Calculated properties

| compound | system | method | remark | calculated change in the gap between the host-like VBM and CBM on doping [eV] |
|---|---|---|---|---|
| In2O3 (Ia-3) with Ti on 3.12% of the In sites (9.5×10²⁰ cm⁻³) | periodic array of neutral dopants, site beside 6 O, at the undoped r2SCAN lattice, site symmetry 2, no spin-orbit coupling | LAK on r2SCAN geometries | the same calculation in HSE06 missed its lab check; another form is close in energy, and other methods may prefer it | 0.073 |
| Si:C (Fd-3m, [C] = 7.7×10²⁰ cm⁻³, 1.56% of Si sites) | periodically repeated neutral dopants, lattice constants fixed at the undoped r2SCAN values, no SOC | LAK on r2SCAN geometries | the same calculation in HSE06 missed its lab check | -0.008 |
| 4H-SiC (P63mc) with In on 2.08% of the Si sites (1.0×10²¹ cm⁻³) | periodic array of neutral dopants, site beside 4 C (hexagonal), at the undoped r2SCAN lattice, site symmetry 3m, no spin-orbit coupling | r²SCAN | the same calculation in HSE06 missed its lab check; another form is close in energy, and other methods may prefer it | -0.037 |
| 2H-MoSe2 (P63/mmc) doped on the Mo site to Nb/(Nb + Mo) = 12.5% (2.0×10²¹ cm⁻³) | bulk layered host at its undoped r2SCAN+rVV10 lattice constants, regularly spaced neutral dopants, without spin-orbit effects | LAK on r2SCAN+rVV10 geometries | the same calculation in HSE06 missed its lab check | -0.093 |
| heavily gallium-doped 3C-SiC (F-43m, doping concentration 1.8×10²¹ cm⁻³, 3.7% Si-site substitution) | periodically repeated neutral dopants, lattice constants fixed at the undoped r2SCAN values, no SOC | LAK on r2SCAN geometries | the same calculation in HSE06 missed its lab check | -0.102 |
| diamond (Fd-3m) with N on 0.781% of the C sites (1.4×10²¹ cm⁻³) | periodic array of neutral dopants, at the undoped r2SCAN lattice, site symmetry 3m, no spin-orbit coupling | TASK on r2SCAN geometries | not checked against measurements; other states lie between the host-like edges | -0.043 |
| In2O3 (Ia-3) with Cl on 2.08% of the O sites (9.5×10²⁰ cm⁻³) | periodic array of neutral dopants, at the undoped r2SCAN lattice, no spin-orbit coupling | LAK on r2SCAN geometries | the same calculation in HSE06 missed its lab check | 0.033 |
| heavily tin-doped Si3Ge (P-4m2) with 4.17% silicon-site substitution (1.5×10²¹ cm⁻³) | ordered alloy, periodic array of neutral dopants, site beside 2 Si and 2 Ge, at the undoped r2SCAN lattice, site symmetry mm2, no spin-orbit coupling | r²SCAN | the same calculation in HSE06 missed its lab check; another form is close in energy, and other methods may prefer it | -0.063 |